Calculated properties

Crystal, Case, Functional, Remark, Result
gaseous IrOF2, name: difluorooxoiridium, ωB97M-V//ωB97X-D3(BJ), not checked against measurements, vertical ionization energy 10.83 eV; adiabatic ionization energy 10.53 eV; vertical electron affinity 2.17 eV; adiabatic electron affinity 2.97 eV; anion vertical detachment energy 3.51 eV
gaseous 4-ClC6H4NH2, name: 4-chloroaniline, B2GP-PLYP-D3(BJ)//ωB97X-D3(BJ), -, vertical ionization energy 7.97 eV; adiabatic ionization energy 7.67 eV
gaseous H2S, name: hydrogen sulfide, r2SCAN-D4//ωB97X-D3(BJ), this method's mean absolute error is over its lab check's limit, vertical ionization energy 10.32 eV
gaseous InF2Br, name: bromodifluoroindium, B2GP-PLYP-D3(BJ)//ωB97X-D3(BJ), not checked against measurements, vertical ionization energy 11.68 eV; adiabatic ionization energy 11.00 eV; vertical electron affinity 1.35 eV; adiabatic electron affinity 2.44 eV; anion vertical detachment energy 3.47 eV
gaseous Ag(PF3), name: (trifluorophosphine)silver, CCSD(T)//ωB97X-D3(BJ), not checked against measurements, vertical ionization energy 7.05 eV; adiabatic ionization energy 6.44 eV; vertical electron affinity 1.31 eV; adiabatic electron affinity 1.59 eV; anion vertical detachment energy 1.73 eV
gaseous Ni(CO)2(PH3), name: dicarbonyl(phosphine)nickel, B2GP-PLYP-D3(BJ)//ωB97X-D3(BJ), not checked against measurements; the double hybrid and the other functionals disagree, vertical ionization energy 9.25 eV; adiabatic ionization energy 8.78 eV
gaseous Ta(NH2)4, name: tetraamidotantalum, r2SCAN-D4//ωB97X-D3(BJ), not checked against measurements, vertical ionization energy 5.51 eV; adiabatic ionization energy 4.82 eV
gaseous IrOCl3, name: trichlorooxoiridium, B2GP-PLYP-D3(BJ)//ωB97X-D3(BJ), not checked against measurements; spin-contaminated, vertical ionization energy 10.04 eV
gaseous MoMe(CO)3, name: tricarbonyl(methyl)molybdenum, r2SCAN-D4//ωB97X-D3(BJ), not checked against measurements, vertical ionization energy 7.93 eV; adiabatic ionization energy 7.51 eV; vertical electron affinity 2.39 eV; adiabatic electron affinity 2.75 eV; anion vertical detachment energy 3.03 eV
gaseous HfF2(OH), name: difluoro(hydroxo)hafnium, B2GP-PLYP-D3(BJ)//ωB97X-D3(BJ), not checked against measurements, vertical ionization energy 7.75 eV; adiabatic ionization energy 7.46 eV; vertical electron affinity 0.88 eV; adiabatic electron affinity 0.95 eV; anion vertical detachment energy 1.25 eV
gaseous ZnMe(iPr), name: isopropyl(methyl)zinc, r2SCAN-D4//ωB97X-D3(BJ), this method's mean absolute error is over its lab check's limit, vertical ionization energy 8.31 eV
gaseous Nb(OH)3, name: trihydroxoniobium, CCSD(T)//ωB97X-D3(BJ), not checked against measurements; a ground state's spin is unsure, vertical ionization energy 6.40 eV; adiabatic ionization energy 6.35 eV
gaseous SiMe2Br2, name: dibromodimethylsilane, CCSD(T)//ωB97X-D3(BJ), not checked against measurements, vertical ionization energy 10.43 eV; adiabatic ionization energy 9.85 eV; adiabatic electron affinity 0.27 eV; anion vertical detachment energy 2.22 eV
gaseous ZrCl3(OiPr), name: trichloro(isopropoxo)zirconium, B2GP-PLYP-D3(BJ)//ωB97X-D3(BJ), not checked against measurements, vertical ionization energy 11.13 eV; adiabatic ionization energy 10.15 eV; vertical electron affinity 0.06 eV; adiabatic electron affinity 0.86 eV; anion vertical detachment energy 1.74 eV
gaseous AlMe2(OMe), name: methoxodimethylaluminium, r2SCAN-D4//ωB97X-D3(BJ), not checked against measurements, vertical ionization energy 9.21 eV; adiabatic ionization energy 8.74 eV
gaseous ZrOBr, name: bromooxozirconium, B2GP-PLYP-D3(BJ)//ωB97X-D3(BJ), not checked against measurements, vertical ionization energy 7.12 eV; adiabatic ionization energy 7.10 eV; adiabatic electron affinity 1.50 eV; anion vertical detachment energy 1.53 eV